Calculated properties

crystal; symmetry; system; method; remark; hole mass (harmonic mean over directions) [m_e]
rhombohedral ordered InSe0.5S0.5; R3m, no. 160; -; r2SCAN+D3(BJ); -; 0.247
rhombohedral ordered In0.5Ga0.5S; R3m, no. 160; two-dimensional (2D) nanosheet, layer count 2; PBE+D3(BJ); -; 3.601
Pb5S2Se3; C2/m; -; r2SCAN+rVV10; doubtful; 0.150
rhombohedral gallium(II) sulfide (GaS); R-3m, no. 166; two-dimensional (2D) nanosheet, layer count 3; PBE+D3(BJ); -; 4.499
tetragonal Ge2CO2; I-4m2, no. 119; two-dimensional (2D) nanosheet, layer count 2; r2SCAN+D3(BJ); doubtful; 0.557
monoclinic FeC2N2Te2; C2/m, no. 12; -; LDA; -; 1.827
rhombohedral Ga2AlB2P5; R3m, no. 160; -; PBE+D3(BJ); -; 0.311
orthorhombic Ti2SnO6; C222, no. 21; -; WC; doubtful; 2.671